{"formula": "Rh4Al", "sg": "I4/m", "case": "Sn substituting for Al, 16.7% Sn", "xc": "optPBE-vdW", "density of states within about 0.4 eV of the Fermi energy [states/eV per atom]": 0.999}
{"formula": "Y3CuZn2", "sg": "P4/mmm, #123", "xc": "HSEsol", "volume per atom [A^3/atom]": 21.7}
{"formula": "SrLaCoH6(110) surface", "sg": "F-43m, #216", "case": "7.7 Å thick film", "xc": "PBEsol+SOC", "remark": "doubtful", "magnetization M [μB/atom]": 0.11}
{"formula": "Pt4Ni3Al2", "sg": "C2/m, #12", "case": "cobalt dopant on a platinum site (next to 4 Al, 4 Ni and 4 Pt), 1-in-16 replacement", "xc": "r2SCAN", "lattice constant a [Å]": 8.053, "unit-cell parameter b [Å]": 3.839, "c-axis lattice parameter [Å]": 7.909, "average nearest-neighbor distance at the 12-coordinate dopant site [Å]": 2.623, "relative change in volume per atom [%]": -0.381}